wurtzite Al0.75Sc0.25N with B on 4.17% of the cation sites, stress-free, one quasi-random Al34Sc12B2N48 cell, single domain by r2SCAN+rVV10 (remark: not checked against measurements) → piezoelectric constant e33 2.22 C/m², piezoelectric constant e31 -0.66 C/m², piezoelectric constant e15 -0.20 C/m², piezoelectric constant e31,f of a clamped film -1.84 C/m²
Pca2₁ Hf0.5Zr0.5O2 with 6.25% Gd on cation sites, compensated by vacancies on 1.56% of O sites, (001) layer strained biaxially by +3%, random alloy modelled by a single Hf15Zr15Gd2O63 SQS, no domain walls, long axis as 1 and polarization direction as 3, fluorite taken as the nonpolar reference by GGA-PBEsol (remark: not checked against measurements) → piezoelectric constant e33 -2.42 C/m², piezoelectric constant e31 -3.87 C/m², piezoelectric constant e32 -2.36 C/m², piezoelectric constant e15 -0.76 C/m², piezoelectric constant e24 0.31 C/m²
polar orthorhombic (Pca21) Hf0.5Zr0.5O2 with Gd on 3.12% of the cation sites, Sc on 3.12% of the cation sites and compensating vacancies on 1.56% of the O sites, stress-free, one quasi-random Hf15Zr15GdScO63 cell, single domain, axis 1 the long one and 3 along the polarization as counted from fluorite by LDA (remark: not checked against measurements) → piezoelectric constant e33 -1.55 C/m², piezoelectric constant e31 -0.82 C/m², piezoelectric constant e32 -1.56 C/m², piezoelectric constant e15 -0.07 C/m², piezoelectric constant e24 0.72 C/m²
polar orthorhombic (Pca21) Hf0.5Zr0.5O2 with N on 1.56% of the anion sites and F on 1.56% of the anion sites, zero external stress, one Hf16Zr16O62NF SQS supercell, one domain, index 1 for the long axis and 3 for the polar axis, pointing along P relative to fluorite by r²SCAN (remark: not checked against measurements) → piezoelectric constant e33 -1.24 C/m², piezoelectric constant e31 -1.81 C/m², piezoelectric constant e32 -1.60 C/m², piezoelectric constant e15 -0.30 C/m², piezoelectric constant e24 0.65 C/m²